Calculated properties

[transition-state theory on r2SCAN+rVV10 (no better than guessing on published processes)] bare Si(100), with buckled dimers (p(2×2)) versus amorphous Si3N4 with 4.3 NH2 and 4.3 NH per nm², initial uptake of AsH3 with no inhibitor, precursor at 10 Pa (remark: this method missed its lab check on sticking probabilities; first steps on ideal surfaces, not a film's selectivity; one patch of a glass that a learned potential made; the limits are for a further step that takes 1 s or no time; the slab has a lower form; this approach missed its lab check on selectivity): lower bound of the common logarithm of the bare Si to Si3N4 uptake-rate ratio at T = 400 °C = 9.1, lower bound of the common logarithm of the bare Si to Si3N4 uptake-rate ratio at T = 500 °C = 7.4, lower bound of the common logarithm of the bare Si to Si3N4 uptake-rate ratio at T = 600 °C = 5.1, upper limit on the base-10 logarithm of the ratio of precursor uptake rates on bare silicon versus Si3N4 at 400 °C = 16.1, upper limit on the base-10 logarithm of the ratio of precursor uptake rates on bare silicon versus Si3N4 at 500 °C = 15.1, upper limit on the base-10 logarithm of the ratio of precursor uptake rates on bare silicon versus Si3N4 at 600 °C = 15.3